First-principles data

At the r2SCAN level, AuTiSi in Pnma, orthorhombic shows a perceptual lightness L* of 75, an a* value of 2, a yellowness (b*) of 1 and a C* value in CIELAB color space of 2.
At the r2SCAN level, Ti2CrRu in P4/mmm shows a C_abs/V of a small sphere in water (400–700 nm) of 8.3 μm²/μm³ and a C_abs/V of a small sphere in water (700–1350 nm) of 4.2 μm²/μm³.
At the r2SCAN level, Zn3CuCa2Ge4 in P-4m2, tetragonal shows a germanium 4p occupation number per atom of 3.7 and a Ge 4p-band center vs. E_F (occupied states) of -3.03 eV.
At the r2SCAN level, MgAuGa5 in P4/mmm shows a N(E_F) with SOC of 0.37 per eV per atom.
According to r2SCAN, HfSc5As6 in C2/m, monoclinic has a N(E_F) with SOC of 0.19 per eV per atom.
According to r2SCAN, Pt3La3Ge in C2/m, monoclinic has a germanium 4s occupation number per atom of 1.4, a Ge 4s-band center vs. E_F (occupied states) of -8.71 eV, a germanium 4p occupation number per atom of 2.8 and a Ge 4p-band center vs. E_F (occupied states) of -3.08 eV.
At the r2SCAN level, Sn3Au4MgBa2 in P-4m2, tetragonal shows a first-neighbor distance r(Au–Sn) of 2.77 Å, a first-neighbor distance r(Mg–Au) of 2.78 Å and a first-neighbor distance r(Ba–Au) of 3.61 Å.
According to r2SCAN+U, La3Ti4O12 in Pnma has a spontaneous magnetization of 0.050 T.
According to r2SCAN, NaBa2ReN4 in P21/m has a stiffness matrix element C11 of 130 GPa, a stiffness matrix element C12 of 37.2 GPa, a stiffness matrix element C13 of 52.8 GPa, a stiffness matrix element C22 of 119 GPa, a stiffness matrix element C23 of 39.6 GPa and a stiffness matrix element C33 of 70.6 GPa.
According to r2SCAN, Mn3C in P6322, hexagonal has a total magnetic moment per atom of 0.00 μB/atom.
At the r2SCAN level, Al2PtIrNi2Zr2 in P-4m2, tetragonal shows a mean Bader basin volume V_Bader of Zr of 12.3 Å³, a mean Bader basin volume V_Bader of Ni of 15.1 Å³, a mean Bader basin volume V_Bader of Ir of 26.6 Å³, a mean Bader basin volume V_Bader of Pt of 25.8 Å³ and a mean Bader basin volume V_Bader of Al of 7.8 Å³.
According to r2SCAN, Zn23Gd6 in Fm-3m, cubic has a G-modulus of 45.0 GPa, a Young's modulus (Y) of 114 GPa, a Poisson ratio (ν) of 0.27, a density of 8.08 g cm⁻³, a bulk modulus B of 81.0 GPa and an elastic anisotropy (universal index) of 0.25.
According to r2SCAN+rVV10, KBr4 in P-1, triclinic has an electron effective mass m_e* at 12° from c of 0.38 mₑ, a conduction-band effective mass at 18° to the b direction of 0.93 mₑ and a CB effective mass m_e* at 17° from the a* direction of 11 mₑ.
According to r2SCAN, TaGaO4 in I41md, tetragonal has an electron band mass of 0.94 mₑ.
According to r2SCAN+rVV10, PuULiSe4 in Imma, orthorhombic has an average volume per atom of 29.1 Å³ per atom.
According to r2SCAN+rVV10, PuPt3Rb2S6 in Fmmm, orthorhombic has a first-neighbor distance r(Pt–S) of 2.34 Å, a first-neighbor distance r(Pu–S) of 2.72 Å and a first-neighbor distance r(Rb–S) of 3.24 Å.
According to r2SCAN, Al3Rh2Sr in Cmcm, orthorhombic has an average volume per atom of 18.9 Å³ per atom.
At the r2SCAN level, GaNb3Si in Cmmm, orthorhombic shows a plasma energy ħω_p of 2.98 eV, an rms electron group velocity at E_F of 3.96 ×10⁵ m/s, a resistivity–mean free path product (ρλ) of 23.5 ×10⁻¹⁶ Ω m², a minimum plasma frequency of 2.81 eV, a largest principal value of ω_p of 3.08 eV and a product of resistivity and electron mean free path along the most favourable axis of 22.8 ×10⁻¹⁶ Ω m².
At the r2SCAN+rVV10 level, BiNaRb2 in P63/mmc, hexagonal shows an electric field gradient (EFG) V_zz at rubidium nuclei of -1.33 ×10²¹ V/m², a (V_xx − V_yy)/V_zz at the Rb site of 0.00, a magnitude of the Rb quadrupole coupling constant of 4.29 MHz, a highest nuclear quadrupole resonance frequency of rubidium of 2.14 MHz, an electric field gradient (EFG) V_zz at sodium nuclei of 1.64 ×10²¹ V/m² and a (V_xx − V_yy)/V_zz at the Na site of 0.00.
At the r2SCAN level, CuPt2Ta in I4/mmm, tetragonal shows a N(E_F) with SOC of 0.25 per eV per atom and an atomisation energy per atom including spin-orbit effects of 6.04 eV atom⁻¹.
At the r2SCAN level, YCuAuGa2 in P4/nmm shows an average volume per atom of 18.0 Å³ per atom.
At the r2SCAN level, Ag3PtY4 in Pmm2, orthorhombic shows a first-neighbor distance r(Y–Pt) of 2.86 Å, a d_NN(Ag–Ag) of 2.94 Å, a first-neighbor distance r(Pt–Ag) of 2.96 Å and a first-neighbor distance r(Y–Ag) of 2.98 Å.
According to r2SCAN+rVV10, C10H9NO4 in P-1 has an effective mass m_n* for electrons 9° away from [11−1] of 7.1 mₑ, an effective mass m_n* for electrons 17° away from [1−10] of 12 mₑ and an effective mass m_n* for electrons 13° away from [111] of 17 mₑ.
At the r2SCAN level, Ga2Ni9V in P4/mmm, tetragonal shows a mean Bader basin volume V_Bader of V of 9.0 Å³, a mean Bader basin volume V_Bader of Ni of 11.2 Å³ and a mean Bader basin volume V_Bader of Ga of 11.0 Å³.